DFT results

Crystal, Theory, Hirshfeld charge at the Mo center of the product [e], Hirshfeld charge at the Si center of the product [e]
the gas-phase insertion MoBr4 + SiF2 → Mo(SiBrF2)Br3, ωB97X-D3(BJ), 0.41, 0.29